Simulation summary

[DFT (r2SCAN)] Al5Fe6V in P2/m: magnetization M = 0.0 μ_B/atom
[DFT (r2SCAN)] CuMnCaAs2 in I-4m2: magnetization M = 0.8 μ_B/atom
[r²SCAN+rVV10] U2CrK2Se6 in C2/m: magnetization M = 0.7 μ_B/atom
[DFT (r2SCAN)] Mn6NbZr5 in Immm: magnetization M = 1.3 μ_B/atom
[DFT (r2SCAN)] TcUS3 in Pnma: magnetization M = 0.2 μ_B/atom
[r²SCAN+rVV10] C16H34Cu2N8O2PtS4 in P-1: magnetization M = 0.0 μ_B/atom
[r²SCAN+rVV10] PuNaK2Cl6 in P21/c: magnetization M = 0.0 μ_B/atom
[r²SCAN+U] VCrNaF6 in P-31c: magnetization M = 0.7 μ_B/atom
[r²SCAN+U+rVV10] MnCu2K3Br9 in P-3m1: magnetization M = 0.0 μ_B/atom
[DFT (r2SCAN)] Fe5Mn7Sc in Cm: magnetization M = 1.1 μ_B/atom
[r²SCAN+rVV10] FeNbSe3 in P21/m: magnetization M = 0.0 μ_B/atom
[DFT (r2SCAN)] Pd4MoV in P4/mmm: magnetization M = 0.0 μ_B/atom